Simulation summary

formula & space group & system & method & remark & shortest Cu–P bond length, q = +1 [Å] & shortest Cu–P bond length, q = 0 [Å] \\
\hline
Ga3AlP4 & P-43m & interstitial Cu, an ordered alloy & DD-RSH-CAM & this charge state isn't settled & 2.40 & 2.41 \\